First-principles data

Crystal; System; Functional; d(Ge–Si) at the TS (bond formed) [Å]; d(H–Si) at the TS (bond formed) [Å]; R(Ge-H) in the transition-state geometry, bond broken [Å]; Lower bound on the imaginary mode frequency at the first-order saddle point [cm-1]
otherwise H-passivated Si(111) surface; reaction GeH4(g) → GeH3* + H* (dissociative adsorption) at two neighbouring top atoms (bare Si and bare Si), cell cross-section 1.15 nm² parallel to the surface; r2SCAN+rVV10; 3.44; 1.76; 1.69; 60